Computed values

We ran DFT-HSE06 on Rb<sub>4</sub>CuAgP<sub>2</sub> (Amm2) (periodic 2/2 multilayer) and found that its volume per atom is 30.9 Å^3/atom.